We ran PBEsol on HSE06 geometries on Au on Zr's site in monoclinic ZrO2 (space group P21/c) (charge 0, spin 1/2, about C1 symmetry, nucleus: Zr with 7 O at 2.06 to 2.25 Å, 4.77 Å from the atom with the most spin) (remark: this charge is never the stable one; the isotropic part is numerically unsure by about 3 MHz; the isotropic part lacks core polarization) and found that its a_iso(⁹¹Zr) is -3.86 MHz.